DFT results

With RPBE//rev-vdW-DF2, we obtain for the reaction Mo(C6H6)2* + O* → Mo(cyclo[CCHCHCHCHCH])(C6H6)* + OH* on Mo(321) (remark: this method puts whole depositions too far uphill) a ΔE of reaction with adsorbates at infinite separation of -0.62 eV.

With optB88-vdW//rev-vdW-DF2, we obtain for dissociation of adsorbed cyclo[C(CHC)CCHCHCH] into cyclo[C(CHC)CCCHCH]* and H* on Ru(0001) (remark: not checked against measurements) a ΔE of reaction with adsorbates at infinite separation of 0.09 eV.